First-principles data

formula, case, functional, remark, shortest bond length between an Sn atom of the adsorbate and an Ru atom of the surface [Å], shortest bond length between an Cl atom of the adsorbate and an Ru atom of the surface [Å], largest change in Sn-Cl bond length on adsorption [Å]
SnCl4 adsorbed on bare RuAl(110), "coverage 1.00 per nm², intact", r²SCAN+rVV10, "partly dissociated, with a bond stretched by over 18%; at best metastable, as a reacted form is lower in r2SCAN+rVV10", 2.54, 2.38, 0.535